First-principles data

Task: estimate the DFT-r2SCAN result for K2ZnSi in Cmcm.
Answer: distance to the next valence band 0.79 eV

Q: What does DFT-r2SCAN give for Ca4HfN4 in #2?
A: The distance to the next valence band is 0.07 eV.

Task: estimate the r²SCAN+rVV10 result for BaGa2Sb2 in #62.
Answer: distance to the next valence band 0.00 eV

Task: estimate the r²SCAN+rVV10 result for KCaI2Br in P21/m.
Answer: distance to the next valence band 0.15 eV